DFT results

DFT-PBE predicts that Ga2AlInSb4 (space group #25) (superlattice period 1 + 1) has a calculated band-gap energy of 0.00 eV.